{"formula": "PdIn", "sg": "Pm3̄m", "case": "+0.75% strain applied along the [111] axis", "xc": "SOGGA", "lowest zone-center optical phonon frequency (negative if imaginary) [cm^-1]": 145.2}
{"formula": "CaZnSi", "sg": "P6₃/mmc", "xc": "DFT (r2SCAN)", "lowest zone-center optical phonon frequency (negative if imaginary) [cm^-1]": 96.40}
{"formula": "V₂Fe", "sg": "P3̄m1", "case": "pressurized to 7.5 GPa", "xc": "MACE-MPA-0 (machine-learned potential)", "lowest zone-center optical phonon frequency (negative if imaginary) [cm^-1]": 200.1}
{"formula": "Sc₃Ga₂Al₂N₇", "sg": "R3̄m", "xc": "DFT-PBEsol", "lowest zone-center optical phonon frequency (negative if imaginary) [cm^-1]": 82.88}
{"formula": "Hf₂Mn₃Ga", "sg": "R3̄m", "xc": "DFT (r2SCAN)", "lowest zone-center optical phonon frequency (negative if imaginary) [cm^-1]": 112.1}
{"formula": "WMoSiGe₃", "sg": "Cm", "case": "-0.5% strain applied along the [100] axis", "xc": "DFT-PBEsol", "lowest zone-center optical phonon frequency (negative if imaginary) [cm^-1]": 126.8}
{"formula": "Hg₃PtSn₈", "sg": "Pm3̄m", "xc": "DFT-PBEsol", "lowest zone-center optical phonon frequency (negative if imaginary) [cm^-1]": 32.55}
{"formula": "Rb4CdP2", "sg": "R-3m", "xc": "PET-MAD-S 1.6 (machine-learned potential)", "lowest zone-center optical phonon frequency (negative if imaginary) [cm^-1]": 38.56, "Tr(κL)/3 at room temperature [W/m·K]": 0.837, "lattice thermal conductivity perpendicular to the c axis at room temperature [W/m·K]": 0.880, "κL,c(300 K) [W/m·K]": 0.749, "orientation-averaged phonon thermal conductivity at room temperature for isotopically pure material [W/m·K]": 0.839}
{"formula": "cubic Ni₄N", "case": "(001)-plane biaxial strain: -2.4%, cell clamped out of plane", "xc": "PET-OMat-S (machine-learned potential)", "lowest zone-center optical phonon frequency (negative if imaginary) [cm^-1]": 88.06}
{"formula": "BaCa2P2", "sg": "P-3m1", "case": "-1.5% uniaxial strain along [11-20]", "xc": "DFT-PBEsol", "lowest zone-center optical phonon frequency (negative if imaginary) [cm^-1]": 80.03, "one-third of the trace of the high-frequency dielectric tensor": 7.059, "long-wavelength index of refraction (isotropic average)": 2.657}
{"formula": "TiWPtCu", "sg": "Pmmm", "xc": "MACE-MPA-0 (machine-learned potential)", "remark": "doubtful: it relaxed to a cell whose proportions differ from the given one's by over 8%", "lowest zone-center optical phonon frequency (negative if imaginary) [cm^-1]": 87.22}
{"formula": "HfReSn₂S₈", "sg": "C2/m", "xc": "DFT (r2SCAN)", "lowest zone-center optical phonon frequency (negative if imaginary) [cm^-1]": 22.22}
{"formula": "CaMgS₂", "sg": "Cmcm", "xc": "DFT (r2SCAN)", "lowest zone-center optical phonon frequency (negative if imaginary) [cm^-1]": -35.50}
{"formula": "Fr₂Tl₂I₃Br", "sg": "Pm", "case": "+1% strain applied along the [001] axis", "xc": "DFT-PBEsol", "lowest zone-center optical phonon frequency (negative if imaginary) [cm^-1]": 13.88}
{"formula": "InGa₂B₂Sb₅", "sg": "R3m", "case": "pressurized to 1.5 GPa", "xc": "DFT (r2SCAN)", "lowest zone-center optical phonon frequency (negative if imaginary) [cm^-1]": 27.34}
{"formula": "Co₂Zn₂Ge", "sg": "P3̄m1", "case": "-0.8% strain applied along the [112̄0] axis", "xc": "DFT-PBEsol", "lowest zone-center optical phonon frequency (negative if imaginary) [cm^-1]": 119.2}